Calculated properties

When the reaction Mo(CO)6 → Mo(CO)5* + CO at a full inhibitor layer of bis(dimethylamino)dimethylsilane (bound by SiMe2(NMe2)2 + H* → SiC4H12N* + C2H7N; 2.1 per nm²) on amorphous SiO₂ with 4.1 OH per 100 Å² of surface (slab cell with a surface area of 1.45 nm²) is calculated with HSE06-D3(BJ)//r2SCAN+rVV10 (remark: not checked against measurements; one patch of a glass that a learned potential made; the slab has a lower form), the saddle-point energy relative to the isolated reactants is 1.01 eV, the ETS − EIS, with the adsorbed state as initial state (IS) is 1.60 eV, the transition-state destabilization by the inhibitor (positive if raised), inhibited minus uninhibited surface at their respective best sites is 0.75 eV, the reaction energy with the products still adsorbed, referenced to the separated reactants is 0.82 eV and the reaction energy from the separated reactants to the separated products is 0.94 eV.